DFT results

## α-cristobalite SiO2(101) with 4.9 Q³ silanols/nm², O atom (in a molecule with no bond to the surface; bonded to H and C; accepting 2 H bonds from O, donating an H bond to O) of intact adsorbed EtOH, adsorbed at a surface density of 0.61 × 10¹⁴ per cm²
HSE06 ΔSCF on r2SCAN+rVV10 geometries results
remark: its lab check passed, but had no case like this
O 1s XPS binding energy referred to the vacuum level of the surface before adsorption and calibrated to a single measured peak: 538.92 eV
O 1s BE shift from the substrate signal: 0.97 eV